DFT results

We ran r²SCAN on a Zn atom (bonded to 3 O; 2.86 Å from the defect) at interstitial H (charge -1; as H on metal; nearest metals In at 1.9 Å, In at 1.9 Å, Zn at 2.9 Å, Ga at 3.1 Å and Zn at 3.7 Å) in amorphous InGaZnO4 (cooled at 270 K/ps) (remark: not checked against measurements; a learned potential made the glass; usually not the lowest form at this charge; without the cell's charged background, about 0.2 eV higher per unit of positive charge; with the core hole its sign may differ) and found that its initial-state Zn 1s binding-energy shift (relative to its element's mean in the defect-free film) is 0.54 eV and its initial-state Zn 1s binding-energy shift (relative to the same atom without the defect) is -0.16 eV.